Simulation summary

Task: estimate the r²SCAN result for CoVWN4 (I-4).
Answer: formation energy per atom -0.38 eV atom⁻¹

Q: What does r²SCAN give for Cu₂RuO₅ (P1̄)?
A: The formation energy per atom is -0.79 eV atom⁻¹.

Q: What does r²SCAN give for Ta₂NbO₈ (C2/m)?
A: The formation energy per atom is -2.84 eV atom⁻¹.

Task: estimate the r²SCAN result for CoNi2Ge2 (P21/m).
Answer: formation energy per atom -0.16 eV atom⁻¹

Q: What does r²SCAN give for NbMoSn₂ (Pmma)?
A: The formation energy per atom is -0.03 eV atom⁻¹.

Task: estimate the r²SCAN result for V₁₄Fe₃B₂ (Cmmm).
Answer: formation energy per atom -0.22 eV atom⁻¹

Task: estimate the r2SCAN+rVV10 result for MgPd5P4 (P21/c).
Answer: formation energy per atom -0.52 eV atom⁻¹

Q: What does r²SCAN give for Co₃Ni₃Cu (R3̄m)?
A: The formation energy per atom is 0.00 eV atom⁻¹.

Task: estimate the r²SCAN result for FeSiAsTe (P1).
Answer: formation energy per atom 0.09 eV atom⁻¹

Q: What does r2SCAN+rVV10 give for Sn₂NbTe₆ (P2) (no spin)?
A: The formation energy per atom is -0.30 eV atom⁻¹.

Task: estimate the r2SCAN+rVV10 result for marcasite-type nickel diselenide.
Answer: formation energy per atom -0.34 eV atom⁻¹
In the lab, NiSe2 (Pa-3) shows a formation enthalpy of -26 kcal/mol (298 K).

Q: What does r²SCAN give for Ca2RhO4 (I4/mmm)?
A: The formation energy per atom is -2.19 eV atom⁻¹.

Task: estimate the r²SCAN result for Fe₃Pt₈Al (C2/m).
Answer: formation energy per atom -0.44 eV atom⁻¹

Q: What does r²SCAN give for RuBe3 (Pm-3m)?
A: The formation energy per atom is -0.29 eV atom⁻¹.

Q: What does r2SCAN+rVV10 give for Bi₂Sb (C2/m)?
A: The formation energy per atom is 0.00 eV atom⁻¹.

Task: estimate the r²SCAN result for BaCu3 (R-3m) (no spin).
Answer: formation energy per atom 0.06 eV atom⁻¹